CuZr (#166) by DFT-r2SCAN (remark: doubtful: it includes the strain energy of another functional's geometry) → ΔE (vs. Cm phase) 356.9 meV per atom
SrRh2SiGe (#129) by vdW-DF-cx (remark: doubtful: it includes the strain energy of another functional's geometry) → ΔE (vs. Cm phase) 68.71 meV per atom
Au2SnBi (#59) by DFT-r2SCAN → ΔE (vs. Cm phase) -2.84 meV per atom